NiCl(NH3) + Cl⁻ channel of DEA to gaseous NiCl2(NH3) | PBE0-D3(BJ)//ωB97X-D3(BJ) (remark: not checked against measurements) | thermochemical threshold energy at 0 K: -0.17 eV
the aqueous cleavage of the Ge-O bond of GeH2(SiH3)-OH (a cluster model of SiGe) by F⁻, 3 further explicit waters, etchant at 1 mol/L, associative path | ωB97M-V/SMD//B3LYP-D4 (remark: this method missed its lab check) | Gibbs energy of the reactant complex relative to the separated reactants (25 °C): 28.2 kJ/mol | Gibbs energy of the first intermediate relative to the separated reactants (adduct, 25 °C): 43.6 kJ/mol | Gibbs energy of the second transition state relative to the separated reactants (H transfer, 25 °C): 69.5 kJ/mol | Gibbs energy of the second intermediate relative to the separated reactants (adduct, 25 °C): 68.8 kJ/mol | Gibbs energy of the product complex relative to the separated reactants (25 °C): 44.1 kJ/mol